When a neutral S vacancy (site 1 of 3) in Mo2S3Se (Pm) (36-atom cell, from the pure elements) is calculated with r2SCAN+D3(BJ)-ATM, the formation energy E_f is 3.35 eV. When a neutral missing Si atom (next to 2 Mo, 5 Si and 3 W) in MoSi8W3 (Pmmm) (24-atom cell, from the pure elements) is calculated with GGA-PBE, the formation energy E_f is 2.68 eV. We ran revPBE on a neutral missing Au atom in Au2Na (I4_1/amd) (under -0.5% of biaxial strain in the (001) plane, 24-atom cell, Na-rich) and found that its formation energy E_f is 0.49 eV. We ran PET-OMAD-S (machine-learned potential) on a neutral missing C atom (site 2 of 2) in C3Hf5N2 (R-3m) (30-atom cell, from the pure elements) and found that its formation energy E_f is 1.53 eV. We ran r²SCAN on neutral S on the Se site in Cd4SSeTe2 (R3m) (32-atom cell, from the pure elements) and found that its formation energy E_f is 0.02 eV. When neutral Ag on the Cu site in AgCu3O2 (R-3m) (24-atom cell, from the pure elements) is calculated with optB88-vdW (remark: doubtful: it includes the strain energy of another functional's geometry), the formation energy E_f is 0.68 eV. When neutral Ga on the Al site in AlGaNa2O4 (C2/m) (32-atom cell, from the pure elements) is calculated with SevenNet-l3i5 (machine-learned potential), the formation energy E_f is 2.85 eV. When a neutral missing Nb atom in NNb (Amm2) (under -0.75% of biaxial strain in the (11-20) plane, 32-atom cell, Nb-rich) is calculated with GGA-PBE, the formation energy E_f is 3.23 eV. We ran GGA-PBEsol on a neutral Se-on-Te antisite (site 1 of 2) in a sheet of Al8Te4SeS3 (32-atom cell, from the pure elements) and found that its formation energy E_f is -0.98 eV. We ran PET-OMat-S (machine-learned potential) on a neutral missing In atom (next to 1 P and 3 Sb) in GaIn2P2Sb (P3m1) (24-atom cell, from the pure elements) and found that its formation energy E_f is 0.98 eV. When a neutral missing O atom in spinel Co2MgO4 (28-atom cell, from the pure elements) is calculated with GGA-PBE, the formation energy E_f is 3.60 eV. When a neutral Ge vacancy (site 1 of 6) in SnSi5Ge6 (Pm) (24-atom cell, from the pure elements) is calculated with SevenNet-l3i5 (machine-learned potential), the formation energy E_f is 2.54 eV. When neutral interstitial Au in Au2O4Sr (I4_1/a) (28-atom cell, from the pure elements) is calculated with rSCAN (remark: doubtful: it includes the strain energy of another functional's geometry), the formation energy E_f is 4.92 eV. When neutral Se on the Pb site (next to 6 Se) in CdPb3Se2Te2 (R-3m) (32-atom cell, from the pure elements) is calculated with PET-MAD-S 1.6 (machine-learned potential), the formation energy E_f is 2.34 eV. We ran PBE+D3(BJ) on a neutral S-on-W antisite (site 2 of 3) in W3MoS4Te4 (P3m1) (36-atom cell, from the pure elements) and found that its formation energy E_f is 3.59 eV. When neutral As on the Ga site (site 5 of 5) in As5Ga5InSb (P3m1) (36-atom cell, from the pure elements) is calculated with GGA-PBE (remark: doubtful: it includes the strain energy of another functional's geometry), the formation energy E_f is 1.86 eV.